Simulation summary

With ωB97X-D3(BJ), we obtain for gaseous SiH2=NH⁻ (doublet, anion of: silanimine) a minimum bond length d_min(Si–H) of 1.517 Å, a longest Si–H bond length of 1.537 Å, a Si–N separation of 1.672 Å and a distance between bonded nitrogen and hydrogen atoms of 1.018 Å.
With ωB97X-D3(BJ), we obtain for gaseous disilazane a minimum bond length d_min(Si–H) of 1.481 Å, a longest Si–H bond length of 1.487 Å, a distance between bonded silicon and nitrogen atoms of 1.726 Å and a distance between bonded nitrogen and hydrogen atoms of 1.011 Å.
Calculations on gaseous NSi2H6⁻ (singlet, anion of: disilylaminyl radical) with ωB97X-D3(BJ) yield a minimum bond length d_min(Si–H) of 1.510 Å, a longest Si–H bond length of 1.518 Å and a distance between bonded silicon and nitrogen atoms of 1.645 Å.